Calculated properties

- C₆Sn₂Ta₉ in Cm, no spin: r2SCAN meta-GGA shear modulus 123 GPa, Young's modulus 308 GPa
- Sb₂V in I4/mcm: DFT (PBEsol) shear modulus 54 GPa, Young's modulus 139 GPa
- Cd₃₁Se₈TcTe₂₄ in Cmm2: r²SCAN+rVV10 shear modulus 13 GPa, Young's modulus 37 GPa
- Ga₃In₂La₃O₁₂ in Ia3̄d: r2SCAN meta-GGA shear modulus 65 GPa, Young's modulus 171 GPa
- ErLa₃O₆ in R3̄: r2SCAN meta-GGA shear modulus 46 GPa, Young's modulus 124 GPa
- AlB₁₈Ti₈ in P6/mmm: r2SCAN meta-GGA shear modulus 257 GPa, Young's modulus 577 GPa
- Rb3Ti8O8N4 in P-3m1: r2SCAN meta-GGA shear modulus 40 GPa, Young's modulus 109 GPa
- Zr6IrTe2 in P-62m: r2SCAN meta-GGA shear modulus 62 GPa, Young's modulus 160 GPa
- O₄TiTl₄ in P4₂/n: r²SCAN+rVV10 shear modulus 5 GPa, Young's modulus 15 GPa
- BaMgO₆SrW in F4̄3m: r2SCAN meta-GGA shear modulus 88 GPa, Young's modulus 219 GPa
- Au₃Mg₂O₆Ta in C2/m: r2SCAN meta-GGA shear modulus 50 GPa, Young's modulus 133 GPa
- LaMgPd in P6̄2m: r2SCAN meta-GGA shear modulus 21 GPa, Young's modulus 56 GPa
- Pd₅RhTe₄ in P1: r2SCAN meta-GGA shear modulus 32 GPa, Young's modulus 86 GPa
- MgPo₄Y₂ in Pnma: r²SCAN+rVV10 shear modulus 16 GPa, Young's modulus 42 GPa
- Mg₂N₅Zr₃ in I4/mmm: r2SCAN meta-GGA shear modulus 163 GPa, Young's modulus 394 GPa
- K2SiTeO6 in R3: r²SCAN+rVV10 shear modulus 51 GPa, Young's modulus 130 GPa
- chalcopyrite MgP₂Sn: r2SCAN meta-GGA shear modulus 29 GPa, Young's modulus 76 GPa
- SrSi4O9 in Pbcm: r2SCAN meta-GGA shear modulus 34 GPa, Young's modulus 82 GPa
- Li₂RuSiSr in Cmcm: r2SCAN meta-GGA shear modulus 12 GPa, Young's modulus 32 GPa
- Ba₂LaO₃ in Immm: r²SCAN+rVV10 shear modulus 46 GPa, Young's modulus 119 GPa
- B₄C₄CaTh in P4/mnc: r2SCAN meta-GGA shear modulus 118 GPa, Young's modulus 290 GPa
- Cu₂NaO₄V in C2/c: r2SCAN meta-GGA shear modulus 19 GPa, Young's modulus 49 GPa
- CoPdSn₂Te₂ in P2₁/c: r2SCAN meta-GGA shear modulus 41 GPa, Young's modulus 106 GPa
- BNb₅Si₃ in P6₃/mcm: r2SCAN meta-GGA shear modulus 136 GPa, Young's modulus 336 GPa